Computed values

Si-I, substitutional Nb (NbSi), charge -1, spin 1, about Td symmetry; PBEsol on HSE06 geometries; total spin population on the Nb atoms: 1.12 electrons; total spin population on the Si atoms: 0.88 electrons